CH<sub>3</sub>CH(CH<sub>3</sub>)OH* → CH<sub>3</sub>CH(CH<sub>2</sub>)OH* + H* on acac-precovered Rh(111) (1.9 acac/nm²), 1.57 nm² cell, acac: acetylacetonate
functional: rev-vdW-DF2
stretched C-H bond length in the TS geometry (bond breaking): 1.52 Å
imaginary frequency of the transition state (magnitude, rigid slab): 944 1/cm
total net Bader charge of the adsorbed species in the TS geometry: 0.04 e
zero-point vibrational energy correction to the forward reaction barrier: -0.16 eV

O interstitial (O_i) near the interface, o-Hf<sub>0.5</sub>Zr<sub>0.5</sub>O<sub>2</sub>(100) on a-SiO<sub>2</sub>, 1.2 Å into the amorphous SiO2 from interface 1, bonded to 1 O + 1 Si at charge +2, bonded to 1 Hf + 1 Si at charge -2
functional: HSE06
remark: one site in one model; includes a wider rearrangement of the stack; the defect moves or rebonds away from this site; its depth differs with its charge; this method missed its lab check
ε(+2/+1) − E<sub>VBM</sub> (orthorhombic Hf<sub>0.5</sub>Zr<sub>0.5</sub>O<sub>2</sub>): 0.66 eV
E<sub>C</sub> − ε(+2/+1) for orthorhombic Hf<sub>0.5</sub>Zr<sub>0.5</sub>O<sub>2</sub>: 4.90 eV
(+2/+1) charge transition level above the a-SiO<sub>2</sub> VBM: 1.20 eV
thermodynamic transition level (+2/+1), energy below the conduction band minimum of amorphous SiO<sub>2</sub>: 6.27 eV
ε(+1/0) − E<sub>VBM</sub> (orthorhombic Hf<sub>0.5</sub>Zr<sub>0.5</sub>O<sub>2</sub>): 1.79 eV
E<sub>C</sub> − ε(+1/0) for orthorhombic Hf<sub>0.5</sub>Zr<sub>0.5</sub>O<sub>2</sub>: 3.78 eV

monoclinic hafnium dioxide (space group P2<sub>1</sub>/c), nearest-neighbor W<sub>Hf</sub>–Si<sub>Hf</sub> pair, net spin 0 μB at charge +2 and 1 μB at charge +1
functional: r2SCAN
remark: the host also self-traps holes; such energies were too low in their lab check
classical (Franck-Condon) emission energy for radiative hole capture at charge +1: 1.73 eV
E<sub>abs</sub> for hole photoemission to the valence band from q = +2 (vertical): 3.40 eV

HCHO* → HCO* + H* on Ru(0001) precovered with 1.3 dmpd nm⁻², 1.59 nm² cell, dmpd: 2,4-dimethylpentadienyl
functional: rev-vdW-DF2
remark: not checked against measurements; an adsorbed state may be short-lived
reaction energy for separately adsorbed reactants and products: -0.33 eV